Calculated properties

Compound  Space group  System  Functional  Remark  Surface energy σ [J/m2]  expt.
Ba₂Ag₂PBi(11-20)  P-6m2, #187  film 4.7 angstroms in thickness  PET-MAD-S 1.6 (machine-learned potential)  -  0.6  -
Mg₂CdZnS₄(11-20)  P3m1, #156  film 4.0 angstroms in thickness  DFT (PBE)  -  0.4  -
Ni₂MnFe(110)  P4/mmm, #123  film 7.4 angstroms in thickness  DFT (PBE)  doubtful  2.0  -
chalcopyrite BeSnAs₂(110)  -  film 15.8 angstroms in thickness  RPBE  doubtful: it includes the strain energy of another functional's geometry  0.7  -
LaPd2Ge2  I4/mmm  (100) surface, 8.7 Å film  DFT (PBEsol)  -  1.3  -
In₆AsP₂Sb₃(10-10)  P31m, #157  film 13.4 angstroms in thickness  MACE-MPA-0 (machine-learned potential)  -  0.3  -
rock-salt NbC(001)  Fm-3m, #225  film 11.1 angstroms in thickness  PET-OMAD-S (machine-learned potential)  -  1.4  NbC (Fm-3m): mean surface energy = 2.35 J/m²
ordered Ge₀.₅Si₀.₅O₂(010)  P2₁/c, #14  film 8.6 angstroms in thickness  PET-OMAD-S (machine-learned potential)  -  1.1  -